Calculated properties

| Crystal | Symmetry | Case | Theory | Result |
|---|---|---|---|---|
| 3R-CuInO$_2$ | - | point defect Ni$_{\mathrm{Cu}}$, 1 of 7 replaced | AM05 | total magnetization of the cell 1.074 μ_B; maximum spin magnetic moment on a single atom 0.878 μ_B |
| SrCaHfZrO6 | I-4 | - | DFT-PBE | volume per atom 13.7 Å³/atom |
| Rb$_3$CsCl$_3$I | Pm$\bar{3}$m, #221 | point defect Te$_{\mathrm{I}}$, 1 of 4 replaced | HSE03 | calculated largest gap near E$_F$ 3.119 eV; calculated energy of the lowest unoccupied state relative to the highest occupied state 0.975 eV; total magnetization of the cell 1 μ_B; maximum spin magnetic moment on a single atom 0.467 μ_B |
| ScAl$_3$O$_6$ | P$\bar{3}$m1, #164 | neutral point defect Sc$_{\mathrm{Al}}$ (5-fold site), 40-atom supercell | DFT-PBE | calculated largest gap near E$_F$ 4.213 eV; calculated energy of the lowest unoccupied state relative to the highest occupied state 4.213 eV |